Within DFT-r2SCAN, the LiNbO3-type SnMgO3(01-15) surface (remark: may be polar) is found to have a γ_surf of 1.93 J m⁻².
the CdAg2SiS4(110) surface [Pc] was studied in r2SCAN+rVV10, where its γ_surf equals 0.43 J m⁻².
the Sn2Nb3Ti3(10-14) surface [R32] was studied in DFT-r2SCAN, where its γ_surf equals 1.82 J m⁻².
the GeSi7(111) surface [P-43m] was studied in DFT-r2SCAN (remark: may be polar), where its γ_surf equals 1.62 J m⁻².
Within r2SCAN+rVV10, the HfSe5(010) surface [Cmcm] is found to have a γ_surf of 0.14 J m⁻².
the RhMn2(110) surface [I4/mmm] was studied in DFT-r2SCAN, where its γ_surf equals 1.86 J m⁻².
The (0001) surface of W2Mn3Si [P63/mmc] was studied in DFT-r2SCAN, where its γ_surf equals 3.10 J m⁻².
the Ni9Cr2Ti(118) surface [I4/mmm] was studied in DFT-r2SCAN, where its γ_surf equals 2.47 J m⁻².
Within DFT-r2SCAN, the (001) surface of ZrNbCu [P4/nmm] is found to have a γ_surf of 1.94 J m⁻².
The (11-1) surface of SrCaYRuO6 [Pc] was studied in DFT-r2SCAN, where its γ_surf equals 1.21 J m⁻².
the Al3Ga2Ba3(0001) surface [P6_3/mmc] was studied in DFT-r2SCAN, where its γ_surf equals 0.43 J m⁻².
the HfZnN2(20-21) surface [P3m1] was studied in DFT-r2SCAN, where its γ_surf equals 1.77 J m⁻².
Within DFT-r2SCAN, the (010) surface of beta-Li3TaO4 [C2/c] is found to have a γ_surf of 0.74 J m⁻².
Within DFT-r2SCAN, the GaV4C2(001) surface [Cmcm] is found to have a γ_surf of 2.36 J m⁻².
The (011) surface of Cu4Te3S [Pmn21] was studied in r2SCAN+rVV10, where its γ_surf equals 0.42 J m⁻².
the Co5B16(201) surface [Pmma] (without spin polarization) was studied in DFT-r2SCAN, where its γ_surf equals 2.43 J m⁻².
the CoCaSi2(110) surface [Cmcm] (without spin polarization) was studied in DFT-r2SCAN, where its γ_surf equals 1.17 J m⁻².
Within DFT-r2SCAN, the Ir3Sc4(10-10) surface [R-3] is found to have a γ_surf of 1.54 J m⁻².
Within DFT-r2SCAN, the VTiN(110) surface [Pmn2_1] is found to have a γ_surf of 2.49 J m⁻².
The (105) surface of Fe3Ir2 [I4/mmm] was studied in DFT-r2SCAN, where its γ_surf equals 2.37 J m⁻².
Within DFT-r2SCAN, the AlBi3Sb2O11(011) surface [Pc] is found to have a γ_surf of 1.13 J m⁻².
Within DFT-r2SCAN, the Nb2HgO6(201) surface [C2/m] is found to have a γ_surf of 0.47 J m⁻².
Within DFT-r2SCAN, the orthorhombic Mn2B(011) surface is found to have a γ_surf of 2.38 J m⁻².
Within DFT-r2SCAN, the (112) surface of TiV5 [P-1] is found to have a γ_surf of 2.32 J m⁻².